Calculated properties

Formula & Space group & Method & Reflectance (450 nm) [%] & Reflectance (550 nm) [%] & Reflectance (633 nm) [%] & Reflectance (650 nm) [%] \\
\hline
Ba$_3$Pd$_2$P$_2$ & Immm, orthorhombic & r²SCAN+rVV10 & 36 & 41 & 39 & 38 \\